compound, space group, case, functional, remark, result
complexation reaction [Ge(OH)4] + C4H6O5 ⇌ [Ge(C4H5O5)(OH)3] + H2O in aqueous medium, -, "ligand, in any protonation state: L-malate", ωB97M-V/SMD//B3LYP-D4 with 12 explicit outer waters, "not checked against measurements, and ωB97M-V/SMD's mean absolute error on binding constants is 2.5 log units", log K at 25 °C 0.3; ΔrG° at 25 °C -1.5 kJ/mol
amorphous In-Ga-Zn oxide (In:Ga:Zn = 2:1:2), -, "O atom (of a hydroxyl; neighbours In at 2.12 Å (which has 6 O), In at 2.17 Å (5 O); H at 0.970 Å; 0.97 Å from the defect) at interstitial H (charge -1; as a hydroxyl; nearest metals In at 2.6 Å, In at 2.6 Å, Zn at 2.8 Å, In at 2.9 Å and Zn at 3.1 Å)", LAK ΔSCF on r2SCAN geometries, "a learned potential made the glass; it may ionize in a larger cell; metals trap two of the electrons, and in HSE06 such forms are almost never as stable as charge +1; without the cell's charged background, about 0.2 eV higher per unit of positive charge", O 1s core-level binding energy shift relative to the O average in the defect-free film 1.52 eV
reaction Ru(CO)4* → Ru(CO)3* + CO* on Ru/Si-terminated CsCl-type RuSi(110) precovered with 5.1 Cl per nm², -, lateral cell area: 0.97 nm², optB88-vdW//rev-vdW-DF2, "the same calculation in rev-vdW-DF2 missed its lab check on clean surfaces' barriers; the layer rearranges into a higher form than its reference, and a lower one may exist; the barrier may be too high, as the path starts above the reactants' lowest state; the saddle has no imaginary mode on a rigid slab", forward activation barrier from the adsorbed reactant 0.75 eV
bare Ir(111), -, "band of the C-H stretch of CH3 bonded to C (the lower in wavenumber of 2 such; one mode per cell) at the reacting site after the step Pt(MeCp)Me3 → Pt(MeCp)Me2* + Me*, 1.0 nm² cell", r2SCAN+rVV10, "not checked against measurements; other bonds also changed, which the equation doesn't show; the product may have lower forms", infrared band strength per cell for out-of-plane polarisation 0.0 km/mol
gallium mononitride, -, "Mg–Be defect pair (Mg_Ga–Be_i), charge +1, Cs symmetry, local vibrational mode: the 8th highest of 8, mostly of atoms other than the defect's Be, in a phonon gap", r2SCAN, "its lab check passed, but had no case like this", harmonic vibrational frequency 359 cm^-1; harmonic wavenumber (²⁶Mg in place of ²⁴Mg at a Mg 2.26 Å from the defect's Be) 357 cm-1
normal As-As bond close to the interface between Al2O3 and the As-terminated GaAs(001) surface, -, "1.0 Å into the GaAs from interface 1, the upper As-terminated (001) face of GaAs against Al2O3, total charge 0, reaction: As-As + NH3 → As-NH2 + H-As", HSE06, one path at one site in one model; the products have a lower arrangement; not checked against measurements, ETS − EFS 0.11 eV; energy of reaction (final minus initial state) 2.04 eV
zinc at the coincidence-lattice interface between the (001) faces of Mo and TiN, -, "solute occupying an Mo site 3.1 Å from the interface plane, one per 0.79 nm², surface cells matched 8:9, rotated by 45°, TiN strained -0.7% and -0.7%", r2SCAN, "not checked against measurements; an idealized interface, with no sites tried inside the TiN", "solute binding energy relative to a substitutional site in bulk Mo, negative if bound -0.33 eV"
bixbyite In2O3, Ia-3, "Br on O's site, net spin 1 μB at charge +2 and 0 μB at charge +1", r2SCAN, one charge would lose its carrier to a band; the host also self-traps holes; such energies were too low in their lab check, "E_opt (vertical), hole photoionization to the valence band from charge +2 0.72 eV"
reaction Pt(Cp)* + O* → Pt* + cyclo[CH(O)CHCHCHCH]* on Pt(111), -, -, harmonic transition-state theory on RPBE//rev-vdW-DF2, "the saddle is only one stage's, and another may be higher; a much lower path may exist; DFT didn't follow the whole path", "log₁₀(k1/s⁻¹), forward step, per site with θ = 1 for each adsorbed reactant, T = 200 °C -7.7; log₁₀(k1/s⁻¹), forward step, per site with θ = 1 for each adsorbed reactant, T = 300 °C -4.3; log₁₀(k1/s⁻¹), forward step, per site with θ = 1 for each adsorbed reactant, T = 400 °C -1.9; log10 of the reverse reaction rate per site in s⁻¹ at unit coverages and 300 °C 5.2"
substitutional Pd on the Si site 4.5 Å below the Mo/Si-terminated (110) surface of tetragonal MoSi2, -, -, r2SCAN+rVV10 on rescaled rev-vdW-DF2 geometries, the same calculation in rev-vdW-DF2 missed its lab check on pure metals, energy to replace one silicon atom with palladium using the elemental solids as reservoirs 2.59 eV
α-aluminium oxide, R-3c, "Ge–Hf defect pair (Ge_Al–Hf_Al), ground-state configuration in each charge state", HSE06, the supercell may bias an open shell's anisotropy; not checked against measurements, "formation energy shift per percent of tensile biaxial (001) strain, q = -1, at EF = EV -869 meV/%; strain derivative of the defect formation energy under uniaxial tension along [100], charge state -1, Fermi level at the VBM -305 meV/%"
monoclinic zirconium oxide, -, "Cl–Ge defect pair (Cl_O–Ge_Zr), charge 0, spin 1/2, on the O site with 3 Zr at a mean 2.09 Å, about C1 symmetry, nucleus: Cl with 1 Ge at 2.43 Å, 2 Zr at 2.44 to 2.53 Å and 2 O at 2.71 to 2.72 Å, part of the defect, 2.43 Å from the atom with the most spin", HSE06, this charge is never the stable one, ³⁵Cl quadrupole coupling constant -12.3 MHz; asymmetry parameter η 0.65; integrated spin magnetization in the atom's Voronoi volume 0.093 electrons; s-orbital spin population in the atom's PAW sphere 0.011 electrons; l = 1 component of the spin population in the atom's PAW sphere 0.051 electrons; d-orbital spin population in the atom's PAW sphere 0.012 electrons
amorphous In-Ga-Zn oxide (In:Ga:Zn = 1:3:6), -, "O atom (bonded to 1 In, 2 Ga and 1 Zn; 3.62 Å from the defect) at interstitial H (charge +1; as a hydroxyl; nearest metals Zn at 2.4 Å, Zn at 2.4 Å, Zn at 2.5 Å, In at 2.8 Å and Ga at 2.8 Å)", LAK on r2SCAN geometries, such values missed their lab check; a learned potential made the glass; includes a lasting rearrangement of the glass, oxygen-17 quadrupolar coupling C_Q 1.68 MHz
cleavage of the Si–Si bond in the Si cluster model SiH(SiH3)2-SiH3 by aqueous F⁻, -, "3 additional explicit H₂O, etchant at 1 mol L⁻¹, associative reaction path", DLPNO-CCSD(T)/CBS//B3LYP-D4 plus ωB97M-V/SMD solvation, this method missed its lab check, largest free energy barrier at 25 °C measured from the reactants or any preceding minimum 126.1 kJ/mol; decadic logarithm of the Eyring–Polanyi rate per bond in s⁻¹ at 25 °C with etchant at 1 mol dm⁻³ -9.3
amorphous HfO2 layer between (001)-oriented TiN electrodes, -, O atom (bonded to 3 Hf at 2.01 to 2.20 Å; 3.1 Å from the defect's centre; 4.3 Å into the amorphous HfO2 from the electrode's outer plane) at interstitial N (2.2 Å into the amorphous HfO2 from the electrode's outer plane) in a stack, LAK ΔSCF on r2SCAN geometries, "atoms' shifts narrowly missed their lab check; one small model of the interface; the stack has a lower, rebuilt form; includes a wider rearrangement of the stack; the shift's zero is unsure by a few tenths of an eV", shift in the oxygen 1s core-electron binding energy from its mean between 3 and 5.5 Å from the metal in defect-free amorphous HfO2 -0.96 eV
amorphous gallium zinc oxide with an atomic Ga:Zn ratio of 2:1, -, "Ga atom (bonded to 4 O; to 5 O without the defect; 2.18 Å from the defect) at an O vacancy (charge +2; the missing O was bonded to 2 Ga and 1 Zn; nearest metals Zn at 1.7 Å, Ga at 2.2 Å, Ga at 2.6 Å, Ga at 3.1 Å and Zn at 3.1 Å)", LAK on r2SCAN geometries, such values missed their lab check; a learned potential made the glass; includes a lasting rearrangement of the glass, ⁷¹Ga quadrupole coupling constant (C_Q) 14.1 MHz